Computed values

VWO5 [I4mm, #107] (on the lattice of GeWO5) was studied in LDA, where its density of states within about 0.2 eV of the Fermi level equals 0.302 states/eV per atom. D022 TaAl3 (+1% uniaxial strain along [001]) was studied in r2SCAN, where its density of states within about 0.2 eV of the Fermi level equals 0.141 states/eV per atom. Within PBE, TaNbN2 [P-6m2, #187] is found to have a density of states within about 0.2 eV of the Fermi level of 0.074 states/eV per atom. CoPd3Ni2Si3 [P3m1, #156] was studied in TPSS, where its density of states within about 0.2 eV of the Fermi level equals 0.420 states/eV per atom.